Calculated properties

monoclinic HfO2, N on the O site (N_O), charge 0, spin 1/2, on the O site with 3 Hf at a mean 2.08 Å, about C1 symmetry, nucleus: Hf with 6 O at 2.04 to 2.23 Å and 1 N at 2.10 Å, 2.1 Å from the atom with the most spin | r2SCAN on HSE06 geometries (remark: this charge is never the stable one; the isotropic part lacks core polarization) | isotropic hyperfine coupling constant of ¹⁷⁷Hf: -27.2 MHz | ¹⁷⁷Hf anisotropic hyperfine parameter b (A∥ = a + 2b): 0.79 MHz